First-principles data

Q: What does r²SCAN give for hexagonal Mo₂N₈Si₂Ta₃ (P6₃/mmc, #194)?
A: The volume per atom is 10.6 Å3/atom.

Q: What does r2SCAN+rVV10 give for In2BiP (I-42d)?
A: The volume per atom is 31.0 Å3/atom.

Task: estimate the r2SCAN+rVV10 result for monoclinic Pt₃Rh₆Se₁₆ (P2/m, #10).
Answer: volume per atom 20.9 Å3/atom

Q: What does r²SCAN give for Al4Nb3O14 (P-1)?
A: The volume per atom is 10.3 Å3/atom.

Task: estimate the r2SCAN+rVV10 result for Zn26SnTe27 (F-43m).
Answer: volume per atom 28.6 Å3/atom

Q: What does r²SCAN give for orthorhombic AlOSnTaTi₅ (Pmn2₁, #31)?
A: The volume per atom is 15.7 Å3/atom.

Task: estimate the r²SCAN result for cubic Ge₂S₆Sc₆V (Fm-3m, #225).
Answer: volume per atom 19.6 Å3/atom

Q: What does r²SCAN give for tetragonal As₄GeSr₂ (I-42d, #122)?
A: The volume per atom is 27.7 Å3/atom.